First-principles data

Crystal, Symmetry, Theory, Formation energy [eV/atom]
Ti8NiCu3, P4/mmm, r2SCAN meta-GGA, -0.16
SrCu2(SeO3)2Cl2, P21, r2SCAN meta-GGA, -1.29
La6YS8, Fm-3m, r2SCAN+rVV10, -2.46
MgGaVO4, P4122, r2SCAN+U, -2.60
GdYAs2, R-3m, r2SCAN+rVV10, -1.80
La2Au, Cmc21, r2SCAN meta-GGA, -0.60
RaPdF6, R-3m, r2SCAN meta-GGA, -2.60
HfTi3Fe2, P4/mmm, r2SCAN meta-GGA, -0.09
rubidium copper trichloride (RbCuCl3), P63/mmc, r2SCAN+rVV10, -1.41
LiSeH, Ama2, r2SCAN meta-GGA, -0.74
Sc3Rh2Ag, P4/mmm, r2SCAN meta-GGA, -0.80
Sr11InP9, Iba2, r2SCAN+rVV10, -1.27
Y2ZnPdO6, P21/c, r2SCAN meta-GGA, -2.45
TlMgF3, Pm-3m, r2SCAN meta-GGA, -3.07
Sr3MoN4, Pmn21, r2SCAN meta-GGA, -1.06
vacancy-ordered double perovskite rubidium hexabromoplatinate(IV), -, r2SCAN+rVV10, -1.19